First-principles data

DFT (r2SCAN) gives Na₃Nb₅O₁₀ in Amm2 a total magnetic moment per atom of 0.0 μB/atom.
r2SCAN+rVV10 gives Mn₂GeTe₃ in P6₃/mmc a total magnetic moment per atom of 0.0 μB/atom.
r2SCAN+D4 predicts that beta-cadmium dihydroxide has a total magnetic moment per atom of 0.0 μB/atom.
DFT (r2SCAN) predicts that Li₄Se₃S in Pmn2₁ has a total magnetic moment per atom of 0.0 μB/atom.
DFT-PBE gives Li₃TaSe₄ in P-43m a total magnetic moment per atom of 0.0 μB/atom.
DFT-PBE predicts that MnS₃ in P2₁/m has a total magnetic moment per atom of 0.0 μB/atom.
DFT-PBE gives Cs₂BaVBr₆ in P2₁/c a total magnetic moment per atom of 0.0 μB/atom.
r2SCAN+rVV10 gives orthorhombic Sr2Si in Pnma a total magnetic moment per atom of 0.0 μB/atom.
DFT (r2SCAN) predicts that CrNi in P4/mmm has a total magnetic moment per atom of 0.1 μB/atom.
DFT (r2SCAN) gives ZrSiB in Cmcm a total magnetic moment per atom of 0.0 μB/atom.
r2SCAN+U+rVV10 predicts that MnRe₂O₈ (manganese perrhenate) in C2/m has a total magnetic moment per atom of 0.0 μB/atom.
DFT (LDA) predicts that HfSeS in P3m1 has a total magnetic moment per atom of 0.0 μB/atom.
DFT (r2SCAN) gives LaAgPb in P6₃mc a total magnetic moment per atom of 0.0 μB/atom.
DFT (r2SCAN) predicts that Li2AuF5 in C2/m has a total magnetic moment per atom of 0.0 μB/atom.
DFT (r2SCAN) gives RbICl₂ (rubidium dichloroiodate) in Pa-3 a total magnetic moment per atom of 0.0 μB/atom.
r2SCAN+rVV10 gives ClF₃ (chlorine trifluoride) in Imm2 a total magnetic moment per atom of 0.0 μB/atom.